| formula | space group | system | theory | calculated smallest direct gap [eV] | measured |
|---|---|---|---|---|---|
| monoclinic InGaO3 (100) surface | - | film thickness 6.5 Å | DFT (PBE) | 1.815 | bulk InGaO3 (β-Ga2O3 type, C2/m): band gap = 3.3 eV (approximate) |
| InAl2As3 (100) surface | I-4m2, no. 119 | film thickness 4.1 Å | DFT (PBEsol) | 1.723 | - |
| CaHCl | P6_3/mmc, no. 194 | - | DFT (PBE) | 3.718 | - |
| Cu3In2AlO6 | - | (100) thin film, ca. 14 Å thick, in the ordered crystal's own setting | DFT (PBEsol) | 0.190 | - |